DFT results

NbMo3 (space group P4/mmm)
functional: TM
remark: doubtful
Fermi velocity averaged over the Fermi surface: 6.690 10⁵ m/s

Hf3NiN (space group Cmcm)
functional: optPBE-vdW
atomic volume: 16 Å³ per atom

InAlPAs (space group Pmm2), -0.75% uniaxial strain along [001]
functional: PBEsol
remark: without LO-TO splitting
top zone-centre optical mode: 403 cm-1

TaNiGa (space group F-43m), +1% biaxial strain in the (001) plane
functional: r2SCAN
lowest ω_opt(Γ) (< 0 if imaginary): 194.5 cm-1